Calculated properties

r²SCAN on r²SCAN+rVV10 geometries run on Al₂O₃(0001) (α phase, clean surface), N atom (bonded to H, C and Si, and to Al of the surface; one of 2 alike) of intact adsorbed SiH2(NHtBu)2, surface coverage 0.73 nm⁻² (remark: partly dissociated, with a bond stretched by over 18%; a bond of the surface opens) finished: Bader charge of N (ground state) = -1.58 e, Bader charge of N (with the core hole, counting its charge) = -1.38 e, adsorbate's gain of Bader electrons with the core hole (which overstates the charge transfer) = 0.13, range of the initial-state N 1s shifts over the like atoms (highest less lowest) = 0.15 eV
r²SCAN on r²SCAN+rVV10 geometries run on clean NiAl(110) slab, N atom (bonded to 2 C and Ti; one of 2 alike) of intact adsorbed Ti(NMe2)4, surface coverage 1.08 nm⁻² finished: Bader charge of N (ground state) = -1.22 e
DFT (r2SCAN) run on beta-trisilicon tetranitride, C–P defect pair (C_Si–P_Si), charge -1, atom: N with 1 P at 1.54 Å and 1 Si at 1.66 Å, 1.5 Å from the defect finished: Bader charge of N (ground state) = -2.15 e, change in the Bader charge of N (from the perfect crystal) = 0.16 e
DFT (r2SCAN) run on monoclinic hafnium(IV) oxide in P2₁/c, N–vacancy defect pair (N_O–V_O), charge +1, on the O site with 3 Hf at 2.04 to 2.14 Å and the O site with 4 Hf at 2.14 to 2.25 Å, atom: N with 4 Hf at 2.07 to 2.29 Å and 1 O at 2.64 Å, part of the defect finished: Bader charge of N (ground state) = -1.74 e
DFT (r2SCAN) run on amorphous HfO2 and amorphous SiO2 between TiN(001) electrodes with 1.7 more O per nm², N atom (bonded to 5 Ti at 2.03 to 2.13 Å; 3.5 Å from the defect's centre; in the electrode's outer plane against the amorphous HfO2) at Si on Hf's site (3.4 Å into the amorphous HfO2 from the electrode's outer plane) in a stack (remark: one small model of the interface; includes a wider rearrangement of the stack) finished: Bader charge of N (ground state) = -1.69 e
DFT (r2SCAN) run on h-BN in P63/mmc, N on B's site, at the measured lattice, charge 0, atom: N with 3 N at 1.48 Å, part of the defect finished: Bader charge of N (ground state) = 0.00 e, change in the Bader charge of N (from the perfect crystal) = 2.22 e
DFT (r2SCAN) run on m-HfO₂(010) between two W(110) contacts (5.6 extra O/nm²), added N atom (bonded to 2 W at 1.97 to 2.14 Å and 2 Hf at 2.08 to 2.26 Å; 1.7 Å into the monoclinic HfO2(010) from the electrode's outer plane) at interstitial N (1.7 Å into the monoclinic HfO2(010) from the electrode's outer plane) in a stack (remark: one small model of the interface; atoms move off their sites) finished: Bader charge of N (ground state) = -1.55 e, gain of electrons on the atom with a core hole (in the bands within about 1 eV of the Fermi level) = -0.01
r²SCAN on r²SCAN+rVV10 geometries run on hydrogen-passivated Si₀.₅Ge₀.₅(100)-2×1 surface (one H on each dimer atom), N atom (in C5H9N2, which has no bond to the surface; bonded to 3 C; one of 2 alike) of reacted 1,3-dimethylimidazol-2-ylidene (turned into C5H9N2 (with H from the slab, with no bond to the surface)), surface coverage 0.82 nm⁻² (remark: one random arrangement of the alloy; other products may be lower; a charge-transfer final state, so the main line may lie higher) finished: Bader charge of N (with the core hole, counting its charge) = -1.22 e, adsorbate's gain of Bader electrons with the core hole (which overstates the charge transfer) = 0.49
r²SCAN on r²SCAN+rVV10 geometries run on α-cristobalite SiO2(101) with 4.9 single silanols per nm², N atom (in C10H24N3W; bonded to C and W; one of 2 alike) of the adsorbed product of the step O-H* + W(NtBu)2(NMe2)2 → O-W(NtBu)2(NMe2)* + HNMe2, coverage 0.61 per nm² (remark: the product may have lower forms) finished: Bader charge of N (ground state) = -1.23 e, Bader charge of N (with the core hole, counting its charge) = -1.11 e, adsorbate's gain of Bader electrons with the core hole (which overstates the charge transfer) = 0.15
DFT (r2SCAN) run on elemental rhodium (Rh) in Fm3̄m, interstitial N, most favorable position, N 6-fold coordinated by Rh finished: Bader charge of N = -0.88 e, Bader volume of N = 6.7 Å³
DFT (r2SCAN) run on platinum (Pt) in Fm3̄m, interstitial N, most favorable position, N 4-fold coordinated by Pt (remark: run without spin, though r2SCAN would give the crystal moments) finished: Bader charge of N = -0.67 e, Bader volume of N = 7.0 Å³
DFT (r2SCAN) run on amorphous HfO2 between TaN(001) electrodes, N atom (bonded to 1 Hf at 2.08 Å and 4 Ta at 2.13 to 2.27 Å; 0.7 Å outside the electrode's outer plane) in a stack (remark: one small model of the interface) finished: Bader charge of N (ground state) = -1.65 e
r²SCAN on r²SCAN+rVV10 geometries run on gaseous benzotriazole, N atom (bonded to H, C and N), molecule in isolation finished: Bader charge of N (ground state) = -0.89 e, Bader charge of N (with the core hole, counting its charge) = -0.93 e
r²SCAN on r²SCAN+rVV10 geometries run on 4H-SiC(0001), with one OH on each top Si atom, N atom (in C8H25HfN4; bonded to 2 C and Hf; accepting an H bond from O; one of 2 alike) of reacted Hf(NMe2)4 (turned into C8H25HfN4 (with H from the slab, on O)), coverage 1.02 per nm² (remark: an idealized termination; other products may be lower) finished: Bader charge of N (ground state) = -1.27 e, Bader charge of N (with the core hole, counting its charge) = -1.19 e, adsorbate's gain of Bader electrons with the core hole (which overstates the charge transfer) = 0.14, range of the initial-state N 1s shifts over the like atoms (highest less lowest) = 0.25 eV
r²SCAN on r²SCAN+rVV10 geometries run on clean C54 TiSi₂(001) surface, N atom (bonded to 2 N, and to Si of the surface) of intact adsorbed benzotriazole, surface coverage 0.64 nm⁻² (remark: the thin slab distorts; the surface is metastable, as it has a lower form) finished: Bader charge of N (ground state) = -0.65 e, Bader charge of N (with the core hole, counting its charge) = -0.67 e, adsorbate's gain of Bader electrons with the core hole (which overstates the charge transfer) = 0.65
r²SCAN on r²SCAN+rVV10 geometries run on clean RuAl(110) slab, N atom (bonded to H, and to Al and 2 Ru of the surface) of intact adsorbed NH, surface coverage 1.00 nm⁻² finished: Bader charge of N (ground state) = -1.42 e, Bader charge of N (with the core hole, counting its charge) = -1.34 e, adsorbate's gain of Bader electrons with the core hole (which overstates the charge transfer) = 0.72
DFT (r2SCAN) run on gallium mononitride (GaN), interstitial Pt, charge 0, atom: N with 3 Ga at 1.87 to 1.96 Å and 1 Pt at 2.05 Å, 2.0 Å from the defect finished: Bader charge of N (ground state) = -1.46 e, change in the Bader charge of N (from the perfect crystal) = 0.15 e
r²SCAN on r²SCAN+rVV10 geometries run on bare (0001)-oriented ruthenium surface, N atom (in C4H12N2Si; bonded to 2 C and Si, and to Ru of the surface) of reacted SiH2(NMe2)2 (split into C4H13N2Si (on Ru) and H (on Ru)), surface coverage 0.99 nm⁻² (remark: other products may be lower) finished: Bader charge of N (ground state) = -1.41 e, Bader charge of N (with the core hole, counting its charge) = -1.30 e, adsorbate's gain of Bader electrons with the core hole (which overstates the charge transfer) = 0.69
DFT (r2SCAN) run on wurtzite AlN in P63mc, Na on Al's site, charge -2, atom: N with 3 Al at 1.80 to 1.81 Å and 1 Na at 2.17 Å, 2.2 Å from the defect finished: Bader charge of N (ground state) = -2.36 e, change in the Bader charge of N (from the perfect crystal) = 0.05 e
r²SCAN on r²SCAN+rVV10 geometries run on gaseous N,N'-dimethylacetamidine (HMe-amd), N atom (bonded to 2 C), molecule in isolation finished: Bader charge of N (ground state) = -1.28 e, Bader charge of N (with the core hole, counting its charge) = -1.17 e
r²SCAN on r²SCAN+rVV10 geometries run on bare (111)-oriented aluminum surface, N atom (bonded to 2 C and Hf; one of 2 alike) of intact adsorbed Hf(NMe2)4, surface coverage 0.91 nm⁻² (remark: the hole is probably overscreened in this small cell; a charge-transfer final state, so the main line may lie higher) finished: Bader charge of N (with the core hole, counting its charge) = -1.19 e, adsorbate's gain of Bader electrons with the core hole (which overstates the charge transfer) = 0.69
DFT (r2SCAN) run on disilicon dinitride oxide (Si₂N₂O) in Cmc2₁, F–H defect pair (F_O–Hᵢ), charge -2, atom: N with 3 Si at 1.69 to 1.90 Å, 2.4 Å from the defect finished: Bader charge of N (ground state) = -2.27 e, change in the Bader charge of N (from the perfect crystal) = 0.04 e
r²SCAN on r²SCAN+rVV10 geometries run on bare TiN(100), N atom (bonded to N) of intact adsorbed N2, coverage 0.86 per nm² finished: Bader charge of N (ground state) = 0.16 e, Bader charge of N (with the core hole, counting its charge) = -0.70 e, adsorbate's gain of Bader electrons with the core hole (which overstates the charge transfer) = 1.14
r²SCAN on r²SCAN+rVV10 geometries run on distorted, bare (100) slab of cubic TaN, surface N atom (bonded to H and 4 Ta; 0.3 Å above the adsorbate-free surface's top heavy atom) beside reacted HCOOH (split into CHO2 (on Ta) and H (on N)), surface coverage 0.65 nm⁻² (remark: the thin slab distorts; the surface is metastable, as it has a lower form; other products may be lower) finished: Bader charge of N (ground state) = -1.55 e, Bader charge of N (with the core hole, counting its charge) = -1.39 e